V substituting for Nb at a (11-20)-oriented 180° domain wall in R3c LiNbO<sub>3</sub>, for the Y wall, with a charge-0 defect at (0, 0, 0) in rhombohedral coordinates of the non-polar parent and a wall defect density of 1 per 82 Å² by r²SCAN+rVV10 → shortest V bond length at the most stable site at the domain wall 1.71 Å, V Bader charge at the energetically favoured wall site 2.35 e, distance from V to its nearest bonded neighbour in the preferred domain 1.72 Å, net atomic charge of V from Bader analysis, preferred domain 2.35 e